Calculated properties

We ran r2SCAN on Pd₂OCl₂ [I4₁/amd, no. 141] (element: O, hole: whole) and found that its energy of the first peak relative to the first inflection point is 0.4 eV.
We ran r2SCAN on Li₂SiF₆ [P321, no. 150] (element: Si, hole: whole) and found that its energy of the first peak relative to the first inflection point is 0.6 eV.